Computed values

With r²SCAN, we obtain for a (11-3) slab of TaMo5N9 [Cm] a surface energy per unit area of 2.19 J/m^2.
Calculations on a (201) slab of Hf3N4 [C2/m] with r²SCAN yield a surface energy per unit area of 1.22 J/m^2.
With r²SCAN, we obtain for a (201) slab of LaNi4Ru [Cmmm] a surface energy per unit area of 1.80 J/m^2.
With r²SCAN+rVV10, we obtain for a (112) slab of scheelite-type NaBiMo2O8 [I-4] a surface energy per unit area of 0.57 J/m^2.
With r²SCAN+rVV10, we obtain for a (211) slab of Sr2InSb2F [P4_2/mcm] a surface energy per unit area of 0.55 J/m^2.
With r²SCAN, we obtain for a (010) slab of MgSi2O5 [Ima2] a surface energy per unit area of 1.50 J/m^2.
Calculations on a (101) slab of TlPO3 [P-42_1c] with r²SCAN yield a surface energy per unit area of 0.20 J/m^2.
With r²SCAN, we obtain for the (01-1) surface of LaYB2O6 [P-1] a surface energy per unit area of 1.15 J/m^2.
With r²SCAN, we obtain for a (011) slab of Gd8Si4O19 [P1] a surface energy per unit area of 0.89 J/m^2.
With r²SCAN, we obtain for a (001) slab of HfTi2Si6 [Cmcm] a surface energy per unit area of 1.54 J/m^2.
With r²SCAN+rVV10, we obtain for a (21-30) slab of high-temperature hexagonal BaAl2O4 a surface energy per unit area of 1.64 J/m^2.
Calculations on a (113) slab of Ir2ZnGe2 [P-4c2] with r²SCAN (remark: perhaps lowered by a distortion) yield a surface energy per unit area of 1.62 J/m^2.
With r²SCAN+rVV10, we obtain for a (100) slab of OsAs4 [P2_1/c] a surface energy per unit area of 1.08 J/m^2.
With r²SCAN, we obtain for a (001) slab of Sr3LuHfO5N [Cc] (remark: may be polar) a surface energy per unit area of 1.25 J/m^2.
With r²SCAN+rVV10, we obtain for a (0001) slab of Bi3Sc3Mo2Se10S3 [P312] a surface energy per unit area of 0.15 J/m^2.
Calculations on a (1-20) slab of Mg6Cd6Sn12BiP23 [P1] with r²SCAN yield a surface energy per unit area of 0.71 J/m^2.
Calculations on a (010) slab of Cs6TaO4 [C222_1] with r²SCAN+rVV10 (remark: perhaps lowered by a distortion) yield a surface energy per unit area of 0.14 J/m^2.
Calculations on a (10-1) slab of NbV5C3 [C2/m] with r²SCAN yield a surface energy per unit area of 2.93 J/m^2.
With r²SCAN, we obtain for a (21-31) slab of Mg3BeGa5 [P-62m] a surface energy per unit area of 0.81 J/m^2.
With r²SCAN, we obtain for a (10-12) slab of Hf2V3Si [P6_3/mmc] a surface energy per unit area of 2.25 J/m^2.
Calculations on the (111) surface of LiCaAs [Pnma] with r²SCAN+rVV10 yield a surface energy per unit area of 1.00 J/m^2.
With r²SCAN, we obtain for the (101) surface of NbWB [Fmmm] a surface energy per unit area of 3.32 J/m^2.
With r²SCAN, we obtain for a (114) slab of TiAl2Ge [I4/mmm] a surface energy per unit area of 0.84 J/m^2.
With r²SCAN+rVV10, we obtain for the (110) surface of Ag2CdSnSe2S2 [C2] a surface energy per unit area of 0.45 J/m^2.